DFT results

| formula | symmetry | functional | result |
|---|---|---|---|
| Mn$_8$TiZr$_3$ | P1, triclinic | r²SCAN | formation energy -0.13 eV per atom |
| Al$_2$CuRh$_4$Ni | P4/mmm, tetragonal | r²SCAN | field gradient Vzz (Ni) 1.73 ×10²¹ V/m²; field gradient's asymmetry (Ni) 0.00; quadrupole coupling size (Ni) 6.77 MHz; highest NQR line (Ni) 3.38 MHz; field gradient Vzz (Rh) 1.89 ×10²¹ V/m²; field gradient's asymmetry (Rh) 0.62 |